{"formula": "delafossite CoPdO2", "sg": "R-3m", "case": "niobium incorporated on the cobalt sublattice, dopant: Nb, 25%", "xc": "HSE06", "remark": "doubtful: the average over energy may be far from the value at the Fermi level itself, and can even change the other way", "density of states within about 0.4 eV of the Fermi level [states/eV per atom]": 0.121}